First-principles data

a free-standing (110) film of 6 cation layers cut from tetragonal (P42/nmc) HfO2, indexed on a 3.6 × 3.6 × 5.2 Å cell, 1×2 cell, bare, held to its symmetry by HSE06 on r2SCAN+rVV10 geometries (remark: not checked against measurements) → polymorph energy of the bulk from which the slab was cut, measured from the monoclinic (P21/c) bulk 154.7 meV per cation
slab model of the orthorhombic Pca21 Hf0.5Zr0.5O2 (001) surface (free-standing, 6 cation layers), after uptake of 2 H2O on each of the two surfaces of a 26 Å² cell, polar axis [001], Hf and Zr occupying alternate planes, face polarity assigned from the original cut by r2SCAN+rVV10 (remark: not checked against measurements) → polymorph energy of the bulk from which the slab was cut, measured from the monoclinic (P21/c) bulk 39.3 meV per cation
a free-standing (112) film of 8 cation layers cut from tetragonal (P42/nmc) ZrO2, indexed on a 3.6 × 3.6 × 5.2 Å cell, with 1 × (O replaced by 2 F) on each face per 37 Å² cell by r2SCAN+rVV10 (remark: not checked against measurements) → polymorph energy of the bulk from which the slab was cut, measured from the monoclinic (P21/c) bulk 60.9 meV per cation